When Ho₂Cu(SO₄)₂(TeO₃)₂ (space group P1̄) is calculated with DFT (r2SCAN), the electron effective mass at 15° from the normal to the bc plane is 40 m_e.